DFT results

Calculations on Co1 La1 Ni1 Se6 Y1 in R3, no. 146 with PET-OMat-S (machine-learned potential) yield a shear modulus (Hill average) of 22.93 GPa, a Young's modulus (Hill average) of 62.77 GPa, a highest zone-centre vibration of the computed cell of 203.5 cm⁻¹, an energy of mixing from La2CoNiSe6 and Y2CoNiSe6 in the R-3 structure of 7.950 meV/atom, a Poisson's ratio (Hill average) of 0.369 and a longitudinal speed of sound in a polycrystal of 4.115 km/s.
With r²SCAN, we obtain for CaAg2SnSe4 (calcium silver tin selenide) in I-4, no. 82 a volume of 30 Å³ per atom.
With r²SCAN+rVV10, we obtain for F4 Ge1 In2 in I4/mmm, no. 139 a bulk modulus of 40 GPa.
With GGA-PBEsol, we obtain for TiWCoPt intermetallic in Pmmm, no. 47 a volume of 14 Å³ per atom.
With PET-OMAD-S (machine-learned potential), we obtain for Nb3MoRu2 intermetallic in Cmmm, no. 65 a lowest optical phonon at the zone centre (negative if imaginary) of 123.8 cm⁻¹.
With HSE06, we obtain for Mg2CdAu3Zn2 in Immm (remark: without LO-TO splitting) a highest zone-center phonon of 239 cm⁻¹.
Calculations on CdI2-type HfSe2 (under uniaxial strain of -0.8% in the [1-100] direction) with PET-MAD-S 1.6+D3(BJ) (machine-learned potential) yield a volume of 25 Å³ per atom.
Calculations on KCdP (potassium cadmium phosphide) in P4/nmm, no. 129 with GGA-PBEsol (remark: doubtful) yield a static dielectric constant of 17.